DFT results

PBEsol predicts that a 2-atom Ru cluster on bare Ge(100), with buckled dimers (p(2×2)) (lowest form found, including any reaction with the surface) (remark: the same calculation in r2SCAN+rVV10 missed its lab check; an atom lies within the surface; the lowest form lies wholly beneath the top layer; it reacts with the surface, and a lower structure may well be missing) has an Eb = [n E_adatom/slab − E_cluster/slab − (n − 1) E_slab]/n of -0.67 eV, a per-atom energy with the bulk metal as zero of 0.69 eV and a binding energy per atom relative to free atoms (positive = bound) of 7.08 eV.
HSE06 predicts that Ge at the Si position adjacent to a Si antisite on the C site (Ge_Si–Si_C) in 4H-silicon carbide (on the hexagonal site of Si and the quasi-cubic site of C, net spin 1 μB at charge +1 and 0 μB at charge 0) (remark: the same atoms are lower as another defect) has a (+/0) CTL above the VBM of 0.30 eV and a donor ionization energy (+/0) of 2.84 eV.